Computed values

ReNa2KCs2O6 [C2/m]
functional: r2SCAN
average QTAIM charge of Cs: 0.84 e
average QTAIM charge of K: 0.85 e
average QTAIM charge of Na: 0.87 e
average QTAIM charge of Re: 3.08 e
average QTAIM charge of O: -1.22 e

NaScB14 [Imma]
functional: r2SCAN
density of states effective mass for electrons: 0.41 mₑ
electron effective density of states (Nc) at room temperature: 6.5e+18 cm^-3
energy difference between the first and second conduction bands: 0.79 eV
effective mass (holes): 0.74 mₑ
hole density-of-states effective mass: 1.1 mₑ
effective density of states in the valence band at room temperature: 3e+19 cm^-3

La3InO3 [C2/m]
functional: r2SCAN
real part of the relative permittivity at 633 nm: 0.95
imaginary relative permittivity (2nk) at 633 nm: 9.3

MnHfF6 [C2/m]
functional: r2SCAN+U+rVV10
mean Bader basin volume V_Bader of Mn: 10.4 Å^3
mean Bader basin volume V_Bader of Hf: 9.8 Å^3
mean Bader basin volume V_Bader of F: 14.9 Å^3